With r²SCAN, we obtain for trigonal VNbC in P3m1 a formation energy from the elements of -0.55 eV per atom.

Calculations on tetragonal Ni3Pt2Fe in P4/mmm with PET-OMat-S (machine-learned potential) yield a cell volume per atom of 12.7 Å^3/atom.

With GGA-PBEsol, we obtain for hexagonal Pb6Fe6Nb in P6/mmm a net magnetization of 1.14 μ_B/atom.

Calculations on tetragonal MnHfSr2O6 in P4/mmm (20 GPa) with GGA-PBE (remark: not the ground state; doubtful) yield a density of states within about 0.2 eV of the Fermi energy of 0.082 states/eV per atom and a spin polarization around the Fermi energy of 99.90 %.

Calculations on monoclinic FeKSe2 in C2/c ((001)-plane biaxial strain: +1.5%, cell clamped out of plane) with DFT-LDA (remark: doubtful) yield an average electron effective mass of 2.45 m0.

With LAK, we obtain for CaCu2Si2 in I4/mmm (at 8 GPa) a density of states within about 0.2 eV of the Fermi energy of 0.279 states/eV per atom.

With GGA-PBE, we obtain for trigonal Y2O2Se in P-3m1 (uniaxial strain ε = -1% along [0001]) a mean transverse normal strain of 0.272 %.

Calculations on orthorhombic ordered Sn2.25Si0.75O4 in C222 (+1.5% (001) biaxial strain) with r²SCAN yield a calculated minimum direct band gap of 1.808 eV.